Simulation summary

formula  system  theory  remark  result
C atom in an interstitial position near the boundary between nitrided SiO2 and 4H-SiC polar faces  5.4 Å into the 4H-SiC from interface 2, the C face, (000-1), of 4H-SiC against nitrided SiO2, bonded to 1 C + 2 Si at charge +2, bonded to 4 Si at charge -2  DFT-HSE06  one site in one model; this method missed its lab check  isotropic part of the C-13 hyperfine tensor on the atom with the most spin, charge state -1 40.5 MHz
interstitial C near the a-Al2O3/a-InGaZn4O7 interface  3.5 Å into the amorphous InGaZn4O7 from interface 2, bonded to 3 O at charge +4, bonded to 1 In + 2 O at charge +2  DFT-HSE06  one site in one model; this method missed its lab check  isotropic part of the C-13 hyperfine tensor on the atom with the most spin, charge state +3 252.4 MHz